Calculated properties

According to rev-vdW-DF2, the band of the Si-O stretch of OH bonded to Si (2 modes per cell) at the reacting site after the step Hf-O-H* + SiH(NMe2)3 → Hf-O-SiH(NMe2)2* + HNMe2 (earlier: HfCl4 binds at O-H and loses Cl as HCl, then H2O replaces the grafted group's Cl with OH, releasing HCl (three times)) on α-cristobalite SiO2(101) with 4.9 single silanols per nm² (1.6 nm² cell) (remark: such values missed their lab check in r2SCAN+rVV10; the product may have lower forms) has an intensity-weighted average harmonic wavenumber of 937 cm^-1.